{"formula": "orthorhombic antimony selenide", "case": "N_{Se}, Wyckoff position 4c, coordinated by 3 Sb at an average distance of 2.87 Å", "xc": "DD-RSH-CAM", "distance from the N atom to its nearest neighbour, Sb (charge -1) [Å]": 2.09, "displacement of the N atom from the lattice site (charge -1) [Å]": 0.82}